Computed values

When Sc₅AlN₆ (space group C2/m, no. 12) is calculated with HSE06 hybrid DFT, the theoretical band gap is 1.19 eV. We ran GGA-PBE on lanthanum aluminate (LaAlO₃) (space group R-3c, no. 167) (lattice parameters set to LaCrO₃ values) and found that its mean distance to the nearest neighbour is 2.075 Å and its mean distance from the Al site to its 6 nearest neighbours is 1.967 Å. We ran GGA-PBE on In2GaAlO4 (space group P312) and found that its formation energy is -1.75 eV/atom. We ran r2SCAN meta-GGA on ZrPtSe4 (space group P2/c) (+1% biaxial strain in the (100) plane, other dimensions held) and found that its theoretical band gap is 0.51 eV. When InAl2 (space group P-3m1) is calculated with GGA-PBE, the formation energy is 0.16 eV/atom. We ran SevenNet-0 (machine-learned potential) on PtNi₇Si₄ (space group P-3m1, no. 164) (pressurized to 5 GPa) and found that its volume is 11.2 Å³/atom. We ran GGA-PBEsol on SnSiO₄ (space group C222₁, no. 20) (-1% isotropic strain within the (001) plane) and found that its longest distance from O to its first shell of neighbours is 1.646 Å. When Ti₄CN₃ (space group Cmmm, no. 65) (+1% isotropic strain within the (100) plane) is calculated with GFN1-xTB (tight binding), the energy relative to the unstrained cell is 2.782 meV/atom and the mean in-plane stress, positive in tension is 4.155 GPa. We ran DFT-LDA on Mn2Ag4GaSi (space group R-3m) (remark: doubtful: it includes the strain energy of another functional's geometry) and found that its formation energy is 0.31 eV/atom. When Ru₇B₃ (space group P6₃mc, no. 186) (+2% (10-10) biaxial strain, out-of-plane dimension fixed) is calculated with r2SCAN meta-GGA, the density of states within about 0.4 eV of the Fermi level is 0.866 states/eV per atom, the energy relative to the unstrained cell is 18.68 meV/atom and the mean in-plane stress, positive in tension is 12.58 GPa. We ran PET-OMat-S (machine-learned potential) on Ge₄SSeTe₂ (space group C2/m, no. 12) (pressurized to 1 GPa) and found that its volume is 23.8 Å³/atom. We ran MS2 on MgPbO₂ (space group P4mm, no. 99) and found that its electron effective mass is 0.31 m_e.